{"compound": "scheelite ZrGeO4", "system": "(001) biaxial strain, ε = -1%", "method": "DFT (PBEsol)", "total energy per atom referenced to zero strain [meV per atom]": 3.291, "average in-plane stress (tensile positive) [GPa]": -4.790}
{"compound": "monoclinic Co2Pt5Ni3", "space_group": "C2/m", "system": "(001) biaxial strain, ε = -0.8%", "method": "EAM (force field)", "total energy per atom referenced to zero strain [meV per atom]": 1.344, "average in-plane stress (tensile positive) [GPa]": -2.124}
{"compound": "monoclinic HfS2Br2", "space_group": "C2/m", "system": "(001) biaxial strain, ε = +4.5%", "method": "rev-vdW-DF2", "remark": "doubtful: two programs disagree under rev-vdW-DF2", "total energy per atom referenced to zero strain [meV per atom]": 26.61}
{"compound": "Ga8Te3Se5", "space_group": "P3m1", "system": "+3% biaxial strain in the (0001) plane", "method": "rev-vdW-DF2", "total energy per atom referenced to zero strain [meV per atom]": 12.61, "average in-plane stress (tensile positive) [GPa]": 2.422}
{"compound": "wurtzite AlAs", "system": "uniaxial strain ε = +1% along [0001]", "method": "PET-MAD-S 1.6 (machine-learned potential)", "total energy per atom referenced to zero strain [meV per atom]": 0.906, "axial stress under uniaxial loading (tensile positive) [GPa]": 1.306}
{"compound": "monoclinic MnCu3Fe6Al6", "space_group": "C2", "system": "(010) biaxial strain, ε = -1%", "method": "PET-OMat-S (machine-learned potential)", "total energy per atom referenced to zero strain [meV per atom]": 2.446, "average in-plane stress (tensile positive) [GPa]": -3.317}
{"compound": "rhombohedral Cd5SSeTe3", "space_group": "R3m", "system": "(0001) biaxial strain, ε = +1.5%", "method": "r2SCAN meta-GGA", "total energy per atom referenced to zero strain [meV per atom]": 2.990, "average in-plane stress (tensile positive) [GPa]": 1.121}
{"compound": "CrMoCN", "space_group": "P3m1", "system": "-1% biaxial strain in the (0001) plane", "method": "SevenNet-l3i5 (machine-learned potential)", "total energy per atom referenced to zero strain [meV per atom]": 4.060, "average in-plane stress (tensile positive) [GPa]": -6.836}